First-principles data

According to r2SCAN, LiAg2GaF6 in P21/c has an energy separation ΔE to the next valence band of 0.00 eV.
At the r²SCAN+rVV10 level, rubidium arsenide in P6_3/mmc shows an energy separation ΔE to the next valence band of 0.00 eV.
According to r2SCAN, La2ReO5 in I4/m has an energy separation ΔE to the next valence band of 0.00 eV.
According to r2SCAN, GaInPbF6 in P312 has an energy separation ΔE to the next valence band of 1.32 eV.
According to r2SCAN, Pd3Li2O4 in Immm has an energy separation ΔE to the next valence band of 0.73 eV.
At the r2SCAN level, LuAP in Imma shows an energy separation ΔE to the next valence band of 0.16 eV.
According to r2SCAN, CaTa2O11P2 in C2/c has an energy separation ΔE to the next valence band of 0.05 eV.
At the r2SCAN level, fresnoite (TiBa2Si2O8) shows an energy separation ΔE to the next valence band of 0.00 eV.